First-principles data

Calculations on AlAgSiO4 (I-4) with r²SCAN yield a lattice constant a of 4.991 angstrom and a c-axis lattice parameter of 7.619 angstrom. With PBEsol, we obtain for Ni2VGe (P2_1/m) an average volume per atom of 11.9 Å³/atom. With vdW-DF3-opt1, we obtain for In2Ag2AuPd2 (C2/m) a mean density of states in a window of roughly ±0.4 eV centred on E_F of 0.327 states/eV per atom. With HSE06, we obtain for Ga_{In} in InHgPSe (R3m) (14.3% Ga doping) a lattice constant a of 4.207 angstrom, a c-axis lattice parameter of 21.02 angstrom, a ⟨d_NN⟩ (dopant site, 4-fold coordination) of 2.422 angstrom and a ΔV/V (per-atom volumes) of -1.771 %.